Calculated properties

[DFT-HSE06] Zr5Te4 (space group I4/m), Ta substituting for Zr (12-fold site), 6.67% Ta: DOS within ~0.4 eV of EF = 0.469 states/eV per atom
[HISS] Ca2Zn4InGa3 (space group C222): DOS within ~0.4 eV of EF = 0.282 states/eV per atom
[DFT-r2SCAN] In3AsSb2 (space group C2/m), P substituting for Sb (next to 5 In and 1 Sb), 1 in 8: DOS within ~0.4 eV of EF = 0.349 states/eV per atom
[DFT-PBEsol] Zr3Cr2N5 (space group C2/m), neutral Zr vacancy (site 1 of 2), 30-atom cell: DOS within ~0.4 eV of EF = 0.217 states/eV per atom, spin polarisation in the vicinity of the Fermi level = -44.92 %, cell spin magnetic moment = 13.01 μB, maximum atom-resolved spin moment = 2.151 μB
[DFT-r2SCAN] Mg4RhAu2Ag (space group R-3m), Cd(Mg) center (next to 3 Ag, 4 Au, 6 Mg and 1 Rh), site fraction 1/16: DOS within ~0.4 eV of EF = 0.310 states/eV per atom
[DFT-r2SCAN] 211 MAX phase Nb2AlC, La(Nb) center, site fraction 1/16: DOS within ~0.4 eV of EF = 0.362 states/eV per atom
[r2SCAN+SOC] Ni6Zn2N (space group P4/mmm): DOS within ~0.4 eV of EF = 0.719 states/eV per atom
[vdW-DF3-opt2] Zr2Ta4C5Si (space group Pm), V(Ta)^{0} center (6-fold site), 24 atoms per supercell: DOS within ~0.4 eV of EF = 0.308 states/eV per atom
[SOGGA] Au2Ag (space group I41/amd), V(Au)^{0} center (next to 6 Ag and 6 Au), 24 atoms per supercell: DOS within ~0.4 eV of EF = 0.325 states/eV per atom
[DFT-r2SCAN] Sr2PdZn3Ga4 (space group C222), Ge(Ga) center (site 2 of 3), site fraction 1/12: DOS within ~0.4 eV of EF = 0.395 states/eV per atom
[DFT-r2SCAN] Ti4C3S (space group P63/mmc), N(C) center (site 2 of 2), dopant: N, 16.7%: DOS within ~0.4 eV of EF = 0.353 states/eV per atom
[optPBE-vdW] NbRu2Ni (space group P4/mmm), Hf(Nb) center, site fraction 1/8: DOS within ~0.4 eV of EF = 0.874 states/eV per atom
[DFT-r2SCAN] Sc3SiTe2 (space group C2/m): DOS within ~0.4 eV of EF = 0.406 states/eV per atom
[DFT-PBEsol] Sr2MgRh4Ge3 (space group P-4m2), V(Ge)^{0} center (5-fold site), 30 atoms per supercell: DOS within ~0.4 eV of EF = 0.427 states/eV per atom
[r2SCAN+rVV10] CoGa2 (space group Fddd): DOS within ~0.4 eV of EF = 0.582 states/eV per atom
[r2SCAN+D3(BJ)] C49 TiSi2 (space group Cmcm): DOS within ~0.4 eV of EF = 0.257 states/eV per atom